Q: What does PBEsol on rescaled r2SCAN geometries give for the Ta-H pair (Ta on Cu's site and interstitial H) in Cu (space group Fm-3m) (108-site supercell) (remark: not checked against measurements)?
A: The binding energy E<sub>b</sub> in the most energetically favorable arrangement identified (positive values indicate attraction) is 0.030 eV.